Calculated properties

r2SCAN+rVV10 with HSE06 band edges run on rhombohedral Bi(01-12) on a hexagonal AlN(11-20) substrate, coincidence cell 2 (remark: this method failed a lab check: a barrier's change between two metals on one substrate) finished: electron barrier = 2.96 eV, hole barrier = 2.68 eV